First-principles data

HSE gives Ruddlesden-Popper Cr2O7Sr3 a calculated band gap Eg of 0.00 eV.
r2SCANh, of the electrons alone, at long wavelengths gives Ba2O6SrTe [R-3] a birefringence of 0.011 and a real part of the refractive index of 1.872.
Boltzmann equation in r2SCAN+U predicts that O5SrV2 [Pmmn] (temperature: 600) has an average frequency-normalised phonon broadening at 600 K from r2SCAN+U Boltzmann transport calculations of 3.30 % and a wave-like tunneling fraction of the lattice thermal conductivity at 600 K from the Boltzmann transport equation with r2SCAN+U of 10.88 %.
r²SCAN gives K2AgSb [Cmcm] a κL along a at room temperature (BTE, r2SCAN) of 0.87 W/m·K, a b-axis lattice thermal conductivity at room temperature from the Boltzmann transport equation with r2SCAN of 0.84 W/m·K, a lattice thermal conductivity along [001] at room temperature obtained by solving the BTE with r2SCAN force constants of 1.04 W/m·K, a cutoff MFP giving half of the total lattice thermal conductivity at room temperature by the BTE with the r2SCAN meta-GGA of 15.3 nm, an isotope-pure κph at room temperature, averaged over directions (BTE, r2SCAN) of 0.92 W/m·K and a 4ph scattering rate Γ_4ph normalised by the total rate for heat-carrying modes at room temperature (BTE with r2SCAN force constants) of 15.1 %.
a thermal average over PBEsol's bands (fitted to HSE06's) predicts that Al2GeN4Zn [I-42m] has an n-type conductivity effective mass from HSE06 bands of 0.299 mₑ and a m*h,cond (HSE06 bands) of 1.159 mₑ.
r2SCAN+rVV10 predicts that GaPSe2S2 [C2] has a ρ of 3.73 g/cm^3, an energy above the convex hull of competing phases of 2 meV per atom and an atomisation energy per atom of 3.45 eV atom⁻¹.
r²SCAN predicts that Hf5Si4 [P4_12_12] has a ρ of 10.50 g/cm^3, an energy above the convex hull of competing phases of 6 meV per atom, an atomisation energy per atom of 6.45 eV atom⁻¹ and a density of states at the Fermi level of 0.51 per eV per atom.
r²SCAN gives a (121)-oriented surface of F5Sr2 [Ibam] a γ_surf of 0.52 J m-2.